gas-phase reaction CH3CH2OH + cyclo[NHSiH2NHSiH2] → CH3CH2OSiH2NHSiH2NH2, second reactant: a molecular model of a silazane ring of two Si; surface modeled: silicon nitride by transition-state theory with Eckart tunneling on ωB97M-V//ωB97X-D3(BJ) (remark: not checked against measurements; a structure keeps a stray imaginary mode) -> log₁₀[k∞(100 °C)/(cm³ molec⁻¹ s⁻¹)] -19.9, log₁₀[k∞(200 °C)/(cm³ molec⁻¹ s⁻¹)] -18.9, log₁₀[k∞(300 °C)/(cm³ molec⁻¹ s⁻¹)] -18.3, log₁₀[k∞(400 °C)/(cm³ molec⁻¹ s⁻¹)] -17.8
the gas-phase ligand exchange MoO2(acac)2 + AlH3 → MoH(O)2(acac) + AlH2(acac), acac: acetylacetonate by transition-state theory with Eckart tunneling on PBE0-D3(BJ)//ωB97X-D3(BJ) (remark: not checked against measurements; in ωB97M-V at 300 °C it's limited by collisions, so only an upper bound; overstated, as the saddle lies below the reactants; a second search found a slower path, over a saddle) -> log₁₀[k∞(100 °C)/(cm³ molec⁻¹ s⁻¹)] -9.4, log₁₀[k∞(200 °C)/(cm³ molec⁻¹ s⁻¹)] -9.3, log₁₀[k∞(300 °C)/(cm³ molec⁻¹ s⁻¹)] -9.4, log₁₀[k∞(400 °C)/(cm³ molec⁻¹ s⁻¹)] -9.8
the gas-phase ligand exchange SiCl(CH3)3 + AlH3 → SiH(CH3)3 + AlH2Cl by transition-state theory with Eckart tunneling on ωB97M-V//ωB97X-D3(BJ) (remark: not checked against measurements) -> log₁₀[k∞(100 °C)/(cm³ molec⁻¹ s⁻¹)] -15.7, log₁₀[k∞(200 °C)/(cm³ molec⁻¹ s⁻¹)] -15.3, log₁₀[k∞(300 °C)/(cm³ molec⁻¹ s⁻¹)] -15.0, log₁₀[k∞(400 °C)/(cm³ molec⁻¹ s⁻¹)] -14.8
the gas-phase reaction Hf(CH3O)3Cp + C6H5OH → Hf(OC6H5)(CH3O)2Cp + CH3OH, second reactant: a molecular model of a phenolic hydroxyl; surface modeled: an oxidised carbon mask, or a resist by transition-state theory with Eckart tunneling on ωB97M-V//ωB97X-D3(BJ) (remark: not checked against measurements; overstated, as the saddle lies below the reactants) -> log₁₀[k∞(100 °C)/(cm³ molec⁻¹ s⁻¹)] -14.2, log₁₀[k∞(200 °C)/(cm³ molec⁻¹ s⁻¹)] -14.7, log₁₀[k∞(300 °C)/(cm³ molec⁻¹ s⁻¹)] -15.1, log₁₀[k∞(400 °C)/(cm³ molec⁻¹ s⁻¹)] -15.3
gas-phase protolysis Pt(MeCp)(CH3)3 + HCl → Pt(CH3)3Cl + MeCpH, MeCpH: 1-methylcyclopentadiene by transition-state theory with Eckart tunneling on PW6B95-D3(BJ)//ωB97X-D3(BJ) (remark: the same calculation in ωB97M-V missed its lab check on rates; a lower saddle may exist) -> log₁₀[k∞(100 °C)/(cm³ molec⁻¹ s⁻¹)] -23.2, log₁₀[k∞(200 °C)/(cm³ molec⁻¹ s⁻¹)] -21.1, log₁₀[k∞(300 °C)/(cm³ molec⁻¹ s⁻¹)] -19.8, log₁₀[k∞(400 °C)/(cm³ molec⁻¹ s⁻¹)] -18.8
the gas-phase addition MoOCl3 + SiH4 → MoH(SiH3O)Cl3 by transition-state theory with Eckart tunneling on CCSD(T)//ωB97X-D3(BJ) (remark: not checked against measurements; may be far slower at low pressure; its basis overbinds saddles with such heavy atoms, so the barrier is probably too low) -> log₁₀[k∞(100 °C)/(cm³ molec⁻¹ s⁻¹)] -24.9, log₁₀[k∞(200 °C)/(cm³ molec⁻¹ s⁻¹)] -22.5, log₁₀[k∞(300 °C)/(cm³ molec⁻¹ s⁻¹)] -21.0, log₁₀[k∞(400 °C)/(cm³ molec⁻¹ s⁻¹)] -19.8
gas-phase reaction between SiCl4 and SiCl2 yielding the insertion product Si2Cl6 by transition-state theory with Eckart tunneling on PBE0-D3(BJ)//ωB97X-D3(BJ) (remark: the same calculation in ωB97M-V missed its lab check on rates; may be far slower at low pressure) -> log₁₀[k∞(100 °C)/(cm³ molec⁻¹ s⁻¹)] -19.5, log₁₀[k∞(200 °C)/(cm³ molec⁻¹ s⁻¹)] -18.5, log₁₀[k∞(300 °C)/(cm³ molec⁻¹ s⁻¹)] -17.8, log₁₀[k∞(400 °C)/(cm³ molec⁻¹ s⁻¹)] -17.3
the gas-phase ligand exchange RuF5 + Si2H6 → RuHF4 + SiH3SiH2F by transition-state theory with Eckart tunneling on r²SCAN-D4//ωB97X-D3(BJ) (remark: not checked against measurements; in ωB97M-V at 300 °C it's limited by collisions, so only an upper bound; overstated, as the saddle lies below the reactants) -> log₁₀[k∞(100 °C)/(cm³ molec⁻¹ s⁻¹)] -9.5, log₁₀[k∞(200 °C)/(cm³ molec⁻¹ s⁻¹)] -9.5, log₁₀[k∞(300 °C)/(cm³ molec⁻¹ s⁻¹)] -9.7, log₁₀[k∞(400 °C)/(cm³ molec⁻¹ s⁻¹)] -10.1
Co(CO)3 + HI → CoHI(CO)3 (gas phase, oxidative addition) by transition-state theory with Eckart tunneling on r²SCAN-D4//ωB97X-D3(BJ) (remark: the same calculation in ωB97M-V missed its lab check on rates; overstated, as the saddle lies below the reactants; may be far slower at low pressure) -> log₁₀[k∞(100 °C)/(cm³ molec⁻¹ s⁻¹)] -9.6, log₁₀[k∞(200 °C)/(cm³ molec⁻¹ s⁻¹)] -9.7, log₁₀[k∞(300 °C)/(cm³ molec⁻¹ s⁻¹)] -10.0, log₁₀[k∞(400 °C)/(cm³ molec⁻¹ s⁻¹)] -10.3
PtCl2(CO) + H2O → PtH(OH)Cl2(CO) (gas phase, oxidative addition) by transition-state theory with Eckart tunneling on ωB97M-V//ωB97X-D3(BJ) (remark: this method missed its lab check on rates; may be far slower at low pressure; the pair may be trapped as a complex) -> log₁₀[k∞(100 °C)/(cm³ molec⁻¹ s⁻¹)] -26.0, log₁₀[k∞(200 °C)/(cm³ molec⁻¹ s⁻¹)] -23.4, log₁₀[k∞(300 °C)/(cm³ molec⁻¹ s⁻¹)] -21.6, log₁₀[k∞(400 °C)/(cm³ molec⁻¹ s⁻¹)] -20.3
gas-phase oxidative addition MoCp(CO)(NO) + CH4 → MoH(CH3)Cp(CO)(NO) by transition-state theory with Eckart tunneling on PBE0-D3(BJ)//ωB97X-D3(BJ) (ωB97X-V for some structures) (remark: the same calculation in ωB97M-V missed its lab check on rates; may be far slower at low pressure) -> log₁₀[k∞(100 °C)/(cm³ molec⁻¹ s⁻¹)] -12.2, log₁₀[k∞(200 °C)/(cm³ molec⁻¹ s⁻¹)] -12.4, log₁₀[k∞(300 °C)/(cm³ molec⁻¹ s⁻¹)] -12.5, log₁₀[k∞(400 °C)/(cm³ molec⁻¹ s⁻¹)] -12.5
the gas-phase reaction Hf(CH3)2Cp2 + Si(OH)2(OSiH3)2 → Hf(OSi(OH)(OSiH3)2)(CH3)2Cp + CpH, second reactant: a molecular model of a geminal silanol; surface modeled: silica by transition-state theory with Eckart tunneling on r²SCAN-D4//ωB97X-D3(BJ) (remark: not checked against measurements; part of the path wasn't followed, so the barrier may be higher) -> log₁₀[k∞(100 °C)/(cm³ molec⁻¹ s⁻¹)] -22.6, log₁₀[k∞(200 °C)/(cm³ molec⁻¹ s⁻¹)] -21.6, log₁₀[k∞(300 °C)/(cm³ molec⁻¹ s⁻¹)] -20.9, log₁₀[k∞(400 °C)/(cm³ molec⁻¹ s⁻¹)] -20.4
gas-phase reaction SiCl(CH3)3 + SiF(OSiH3)3 → SiF(CH3)3 + SiCl(OSiH3)3, second reactant: a molecular model of a fluoride; surface modeled: silica by transition-state theory with Eckart tunneling on PBE0-D3(BJ)//ωB97X-D3(BJ) (remark: not checked against measurements) -> log₁₀[k∞(100 °C)/(cm³ molec⁻¹ s⁻¹)] -38.1, log₁₀[k∞(200 °C)/(cm³ molec⁻¹ s⁻¹)] -33.4, log₁₀[k∞(300 °C)/(cm³ molec⁻¹ s⁻¹)] -30.3, log₁₀[k∞(400 °C)/(cm³ molec⁻¹ s⁻¹)] -28.1
silyl-transfer reaction SiH3N(CH3)2 + SiHCl3 → CH3N(CH3)SiH2SiCl3 + H2 in the gas phase by transition-state theory with Eckart tunneling on r²SCAN-D4//ωB97X-D3(BJ) (remark: not checked against measurements) -> log₁₀[k∞(100 °C)/(cm³ molec⁻¹ s⁻¹)] -41.1, log₁₀[k∞(200 °C)/(cm³ molec⁻¹ s⁻¹)] -35.7, log₁₀[k∞(300 °C)/(cm³ molec⁻¹ s⁻¹)] -32.2, log₁₀[k∞(400 °C)/(cm³ molec⁻¹ s⁻¹)] -29.7
gas-phase ligand exchange Rh(hfac)(CO)2 + Al(CH3)3 → Rh(CH3)(CO)2 + Al(hfac)(CH3)2, hfac: hexafluoroacetylacetonate by transition-state theory with Eckart tunneling on PW6B95-D3(BJ)//ωB97X-D3(BJ) (remark: not checked against measurements; one step's saddle wasn't found in DFT; overstated, as the saddle lies below the reactants) -> log₁₀[k∞(100 °C)/(cm³ molec⁻¹ s⁻¹)] -14.4, log₁₀[k∞(200 °C)/(cm³ molec⁻¹ s⁻¹)] -14.6, log₁₀[k∞(300 °C)/(cm³ molec⁻¹ s⁻¹)] -14.7, log₁₀[k∞(400 °C)/(cm³ molec⁻¹ s⁻¹)] -14.7
gas-phase abstraction Ru(C2H5)Cp(CO)2 + CH3 → Ru(CH3CH)Cp(CO)2 + CH4 by transition-state theory with Eckart tunneling on ωB97M-V//ωB97X-D3(BJ) (remark: not checked against measurements) -> log₁₀[k∞(100 °C)/(cm³ molec⁻¹ s⁻¹)] -17.6, log₁₀[k∞(200 °C)/(cm³ molec⁻¹ s⁻¹)] -16.8, log₁₀[k∞(300 °C)/(cm³ molec⁻¹ s⁻¹)] -16.2, log₁₀[k∞(400 °C)/(cm³ molec⁻¹ s⁻¹)] -15.7
gas-phase reaction Al(CH3CH(CH3)O)(CH3)2 + Si(O)(OSiH3)3 → Al(CH3CH(CH2)O)(CH3)2 + Si(OH)(OSiH3)3, second reactant: a molecular model of a non-bridging oxygen, which is an Si-O radical; surface modeled: silica by transition-state theory with Eckart tunneling on PW6B95-D3(BJ)//ωB97X-D3(BJ) (remark: not checked against measurements; in ωB97M-V at 300 °C it's limited by collisions, so only an upper bound; the pair has a much lower bound form, so the molecule may stay on the site instead; overstated, as the saddle lies below the reactants; the pair may be trapped as a complex) -> log₁₀[k∞(100 °C)/(cm³ molec⁻¹ s⁻¹)] -9.6, log₁₀[k∞(200 °C)/(cm³ molec⁻¹ s⁻¹)] -9.5, log₁₀[k∞(300 °C)/(cm³ molec⁻¹ s⁻¹)] -9.5, log₁₀[k∞(400 °C)/(cm³ molec⁻¹ s⁻¹)] -9.5
gas-phase reaction Hf(N(CH3)2)3Cp + cyclo[NHSiH2NHSiH2] → Hf(cyclo[NSiH2NHSiH2])(N(CH3)2)2Cp + HN(CH3)2, second reactant: a molecular model of a silazane ring of two Si; surface modeled: silicon nitride by transition-state theory with Eckart tunneling on PW6B95-D3(BJ)//ωB97X-D3(BJ) (remark: not checked against measurements; a structure keeps a stray imaginary mode) -> log₁₀[k∞(100 °C)/(cm³ molec⁻¹ s⁻¹)] -18.0, log₁₀[k∞(200 °C)/(cm³ molec⁻¹ s⁻¹)] -17.7, log₁₀[k∞(300 °C)/(cm³ molec⁻¹ s⁻¹)] -17.5, log₁₀[k∞(400 °C)/(cm³ molec⁻¹ s⁻¹)] -17.3
PtCl2(CO)2 + SiH4 → PtH(SiH3)Cl2(CO)2 (gas phase, oxidative addition) by transition-state theory with Eckart tunneling on PBE0-D3(BJ)//ωB97X-D3(BJ) (remark: the same calculation in ωB97M-V missed its lab check on rates; may be far slower at low pressure) -> log₁₀[k∞(100 °C)/(cm³ molec⁻¹ s⁻¹)] -24.9, log₁₀[k∞(200 °C)/(cm³ molec⁻¹ s⁻¹)] -22.2, log₁₀[k∞(300 °C)/(cm³ molec⁻¹ s⁻¹)] -20.5, log₁₀[k∞(400 °C)/(cm³ molec⁻¹ s⁻¹)] -19.3
gas-phase reaction between Ti(CH3)Cl3 and SiH2 yielding the insertion product Ti(SiH2Cl)(CH3)Cl2 by transition-state theory with Eckart tunneling on CCSD(T)//ωB97X-D3(BJ) (remark: the same calculation in ωB97M-V missed its lab check on rates; in ωB97M-V at 300 °C it's limited by collisions, so only an upper bound; overstated, as the saddle lies below the reactants; may be far slower at low pressure; its basis overbinds saddles with such heavy atoms, so the barrier is probably too low) -> log₁₀[k∞(100 °C)/(cm³ molec⁻¹ s⁻¹)] -9.4, log₁₀[k∞(200 °C)/(cm³ molec⁻¹ s⁻¹)] -9.3, log₁₀[k∞(300 °C)/(cm³ molec⁻¹ s⁻¹)] -9.3, log₁₀[k∞(400 °C)/(cm³ molec⁻¹ s⁻¹)] -9.2
the gas-phase abstraction Ir(MeCp)(cod) + OH → Ir(cyclo[CH2CH2CHCHCH2CHCHCH])(MeCp) + H2O, cod: 1,5-cyclooctadiene by transition-state theory with Eckart tunneling on PBE0-D3(BJ)//ωB97X-D3(BJ) (remark: not checked against measurements; overstated, as the saddle lies below the reactants) -> log₁₀[k∞(100 °C)/(cm³ molec⁻¹ s⁻¹)] -9.6, log₁₀[k∞(200 °C)/(cm³ molec⁻¹ s⁻¹)] -10.2, log₁₀[k∞(300 °C)/(cm³ molec⁻¹ s⁻¹)] -10.7, log₁₀[k∞(400 °C)/(cm³ molec⁻¹ s⁻¹)] -11.1
gas-phase abstraction Ir(EtCp)(chd) + OH → Ir(cyclo[C(CHCH3)CHCHCHCH])(chd) + H2O, chd: 1,3-cyclohexadiene by transition-state theory with Eckart tunneling on PBE0-D3(BJ)//ωB97X-D3(BJ) (remark: not checked against measurements; overstated, as the saddle lies below the reactants) -> log₁₀[k∞(100 °C)/(cm³ molec⁻¹ s⁻¹)] -9.9, log₁₀[k∞(200 °C)/(cm³ molec⁻¹ s⁻¹)] -10.5, log₁₀[k∞(300 °C)/(cm³ molec⁻¹ s⁻¹)] -10.9, log₁₀[k∞(400 °C)/(cm³ molec⁻¹ s⁻¹)] -11.2
gas-phase reaction RuCp2 + C6H5OH → Ru(OC6H5)Cp + CpH, second reactant: a molecular model of a phenolic hydroxyl; surface modeled: an oxidised carbon mask, or a resist by transition-state theory with Eckart tunneling on PW6B95-D3(BJ)//ωB97X-D3(BJ) (remark: not checked against measurements) -> log₁₀[k∞(100 °C)/(cm³ molec⁻¹ s⁻¹)] -41.2, log₁₀[k∞(200 °C)/(cm³ molec⁻¹ s⁻¹)] -35.5, log₁₀[k∞(300 °C)/(cm³ molec⁻¹ s⁻¹)] -31.9, log₁₀[k∞(400 °C)/(cm³ molec⁻¹ s⁻¹)] -29.3
gas-phase reaction Hf(N(CH3)2)4 + cyclo[CH2SiH2CH2SiH2] → Hf(CH2SiH2CH2SiH2N(CH3)2)(N(CH3)2)3, second reactant: a molecular model of a carbosilane ring of two Si; surface modeled: a low-k organosilicate by transition-state theory with Eckart tunneling on PBE0-D3(BJ)//ωB97X-D3(BJ) (remark: not checked against measurements; another of the model's groups binds in the highest saddle, which may lie too low) -> log₁₀[k∞(100 °C)/(cm³ molec⁻¹ s⁻¹)] -21.6, log₁₀[k∞(200 °C)/(cm³ molec⁻¹ s⁻¹)] -20.6, log₁₀[k∞(300 °C)/(cm³ molec⁻¹ s⁻¹)] -19.9, log₁₀[k∞(400 °C)/(cm³ molec⁻¹ s⁻¹)] -19.4